Simulation summary

| compound | system | functional | remark | energy of the pre-reaction complex relative to the gas-phase molecule and the bare glass [eV] |
|---|---|---|---|---|
| amorphous GeSe | reaction Ge-Ge + H2S → Ge-SH + H-Ge of one molecule with one Ge-Ge bond, at one 2.59 Å bond picked for a low transition state, with the attacked Ge bonded to 3 Se and 1 Ge, and the leaving Ge to 2 Se and 2 Ge at angles of 95°, 100° and 168° to the bond | PBE0-D3(BJ) on r²SCAN+rVV10 geometries | not checked against measurements; a learned potential made the glass | -0.05 |
| amorphous Zr2Al2O7 | reaction Zr-O + H2 → Zr-H + H-O of one molecule with one Zr-O bond, at one 2 Å bond picked for a low product, with the attacked Zr bonded to 6 O, and the leaving O to 3 Zr at angles of 103° and 126° to the bond | r²SCAN+rVV10 | not checked against measurements; a learned potential made the glass; other bonds change too; the search is unsure in glasses with a metal | 0.62 |
| amorphous phase of MgSiO$_{3}$ | reaction Mg-O + NH3 → Mg-NH2 + H-O of one molecule with one Mg-O bond, for cleavage of one typical Mg–O bond of length 2.19 Å, Mg center bound to 6 O, departing O bound to 1 Si and 3 Mg, angles at O of 90°, 90° and 99° to the bond | rev-vdW-DF2 on r²SCAN+rVV10 geometries | not checked against measurements; a learned potential made the glass; other bonds change too; the search is unsure in glasses with a metal | -0.73 |
| amorphous La2Si2O7 | reaction La-O + CH3OH → La-OCH3 + H-O of one molecule with one La-O bond, at one 2.64 Å bond picked as typical, with the attacked La bonded to 8 O, and the leaving O to 1 Si and 3 La at angles of 94°, 98° and 113° to the bond | r²SCAN on r²SCAN+rVV10 geometries | not checked against measurements; a learned potential made the glass; other bonds change too; the search is unsure in glasses with a metal | 1.19 |